Calculated properties

compound & symmetry & case & functional & result \\
\hline
hexagonal iron monoboride & P-6m2, hexagonal & -0.75% [1-100] uniaxial strain & DFT (r2SCAN) & DOS near EF (about ±0.2 eV) 0.402 states/eV per atom; ⟨vF⟩ 3.943 10⁵ m/s; strain energy 0.569 meV/atom; stress along the uniaxial loading direction (positive for tension) -3.057 GPa \\
rhombohedral As1 B1 P1 Sb1 & R3m, rhombohedral & - & PET-OMAD-S (machine-learned potential) & bulk modulus 66 GPa \\